Computed values

LAK on r2SCAN geometries run on a-InGaZnO4 model prepared by cooling at 270 K/ps, Zn atom (bonded to 3 O at 1.85 to 1.96 Å), defect-free, quenched sample 2 (remark: such values missed their lab check; a learned potential made the glass) finished: zinc-67 quadrupolar coupling C_Q = 54.2 MHz